Simulation summary

TaNb₃ (Fm-3m), (110) surface, 6.9 Å thick | DFT (PBE) | density of states within about 0.2 eV of the Fermi energy 1.336 states/eV per atom
ThRu₂B₂ (Fddd), (001) surface, 5.0 Å thick | r2SCAN+SOC | density of states within about 0.2 eV of the Fermi energy 0.285 states/eV per atom
hcp Hf (P63/mmc), (10-10) surface, 21.9 Å film | DFT (r2SCAN) | density of states within about 0.2 eV of the Fermi energy 0.940 states/eV per atom
Mn₂CoNi (P4/mmm), (110) surface, 6.1 Å thick | DFT (PBE) | density of states within about 0.2 eV of the Fermi energy 1.075 states/eV per atom | electron spin polarization in an energy window around E_F 22.86 % | largest single-site spin moment (m_max) 3.548 Bohr magnetons
NiSi (nickel monosilicide) (Pmmn), (010) surface, 8.2 Å thick | DFT (PBEsol) | density of states within about 0.2 eV of the Fermi energy 0.292 states/eV per atom
CoNiSi₂As₂ (R3m) | DFT (PBE) | density of states within about 0.2 eV of the Fermi energy 0.457 states/eV per atom
ReSTe (P6₃mc), ultrathin sheet, 4 ML | PBE+D3(BJ) | density of states within about 0.2 eV of the Fermi energy 0.795 states/eV per atom
PtBi₂ (platinum dibismuthide) (I4/mmm), (100) surface, 6.8 Å thick | DFT (PBEsol) | density of states within about 0.2 eV of the Fermi energy 0.571 states/eV per atom